Simulation summary

Calculations on Cu6BiPS8 [F-43m, no. 216] with DFT (LDA) (remark: doubtful: it includes the strain energy of another functional's geometry) yield a mixing energy relative to Cu3BiS4 and Cu3PS4 in the P-43m structure of 45.78 meV per atom.